Calculated properties

Formula	Symmetry	Method	Remark	ΔE<sub>f</sub> [eV/atom]	measured
Pt<sub>2</sub>Pd<sub>2</sub>GeSi<sub>3</sub>	Pm, #6	PBE	-	-0.5	-
CuGaO2	R3m	PBEsol	-	-1.1	-
hexagonal WN	P-6m2, #187	PBEsol	-	-0.3	formation enthalpy = -24.5 kJ/mol (δ, WC-type, 298 K)
NaScSn<sub>2</sub>O<sub>6</sub>	I-42m, #121	PW91	doubtful: it includes the strain energy of another functional's geometry	-1.9	-
Ge2Bi2SeTe4	Cm	AM05+SOC	doubtful: it includes the strain energy of another functional's geometry	-0.1	-
MoReSe<sub>4</sub>	P-6m2, #187	PBE+D3(BJ)	-	-0.4	-
Ag2FCl	P4/mmm	PET-MAD-S 1.6 (machine-learned potential)	-	-0.9	-
CsRbScTlCl<sub>6</sub>	F-43m, #216	r2SCAN	doubtful: it includes the strain energy of another functional's geometry	-2.2	-